Calculated properties

derived from HSE06, and from the study of doping limits (r²SCAN, against HSE06's band edges) gives SnTiO4 in Pmn2_1, no. 31 a width of the Fermi-level window between the doping limits of 2.41 eV. derived from HSE06, and from the study of doping limits (r²SCAN, against HSE06's band edges) gives HgZnSi2As4 in I-4 a width of the Fermi-level window between the doping limits of 1.05 eV. derived from HSE06, and from the study of doping limits (r²SCAN+rVV10, against HSE06's band edges) predicts that CsDyCdTe3 in Cmcm has a width of the Fermi-level window between the doping limits of 2.01 eV. derived from HSE06, and from the study of doping limits (r²SCAN, against HSE06's band edges) predicts that SnCdSbP in Cc, no. 9 has a width of the Fermi-level window between the doping limits of 1.04 eV. derived from HSE06, and from the study of doping limits (r²SCAN, against HSE06's band edges) predicts that GaBe2CuTe4 in I-4, no. 82 has a width of the Fermi-level window between the doping limits of 0.93 eV. derived from HSE06, and from the study of doping limits (r²SCAN, against HSE06's band edges) predicts that Mg8ZnN6 in P63/mcm has a width of the Fermi-level window between the doping limits of 2.33 eV. derived from HSE06, and from the study of doping limits (r²SCAN+rVV10, against HSE06's band edges) gives HoH2I in R-3m a width of the Fermi-level window between the doping limits of 1.96 eV. derived from HSE06, and from the study of doping limits (r²SCAN+rVV10, against HSE06's band edges) predicts that Cu4GeP8 in I4_1/a, no. 88 has a width of the Fermi-level window between the doping limits of 1.09 eV. derived from HSE06, and from the study of doping limits (r²SCAN, against HSE06's band edges) predicts that ordered Mg0.5Zn0.5S in P-4m2, no. 115 has a width of the Fermi-level window between the doping limits of 3.61 eV. derived from HSE06, and from the study of doping limits (r²SCAN, against HSE06's band edges) gives CuAgI2 in I-42d, no. 122 a width of the Fermi-level window between the doping limits of 0.80 eV. derived from HSE06, and from the study of doping limits (r²SCAN, against HSE06's band edges) predicts that Al2Cu2TeS3 in C2, no. 5 has a width of the Fermi-level window between the doping limits of 1.22 eV. derived from HSE06, and from the study of doping limits (r²SCAN, against HSE06's band edges) predicts that GaSbO4 in Cmmm, no. 65 has a width of the Fermi-level window between the doping limits of 1.75 eV.